Computed values

HSE06 on r²SCAN geometries run on amorphous form of InGaZnO₄, Ga atom (bonded to 4 O; 3.97 Å from the defect) at an O vacancy (charge +2; the missing O was bonded to 3 In and 1 Ga; nearest metals Ga at 2.2 Å, In at 2.2 Å, In at 2.3 Å, In at 2.6 Å and Ga at 3.4 Å) (remark: such values missed their lab check; a learned potential made the glass) finished: quadrupole coupling C_Q of ⁷¹Ga = 19.2 MHz